formula  space group  case  functional  remark  result
reidite (ZrSiO4)  I4_1/a  (001) slab, film 7.8 angstroms in thickness  DFT (PBEsol)  -  mean nearest-neighbour (NN) spacing 1.734 Å; film thickness (nucleus to nucleus) 6.921 Å; shortest interatomic distance d_min 1.658 Å
ordered Mg0.5Zn0.5O (010) surface  Cmmm  film 7.9 angstroms in thickness  rigid-ion Morse (force field)  -  surface formation energy 2.91 J m⁻²
ordered Hf0.75Zr0.25S0.75Se1.25  P3m1  Ta_Hf center (site 3 of 3), sublattice concentration 1/9  PBE+D3(BJ)  doubtful: the moment doesn't fit the electron count, so bands are partly filled on this k-mesh  computed HOMO-LUMO energy gap ΔEHL 0.000 eV
LiBeBO3  P-1  (010) surface, 11.9 Å film  HSE06@PBE  -  computed minimum direct band gap 6.460 eV
calcite-type InBO3  -  N_O center, sublattice concentration 1/24  DFT (PBEsol)  -  total spin magnetic moment of the cell 1 μB; highest spin moment of any atom 0.410 μB
alpha-GeS  -  -  rev-vdW-DF2  -  CBM effective mass 0.26 mₑ
tetragonal BiOI  -  two-dimensional (2D) nanosheet, 2L  PBE+D3(BJ)  -  cleavage energy 0.31 J m⁻²
ordered CuGa0.5Al0.5O2 (10-10) surface  P-3m1  film 7.6 angstroms in thickness  r2SCAN meta-GGA  -  EA 3.76 eV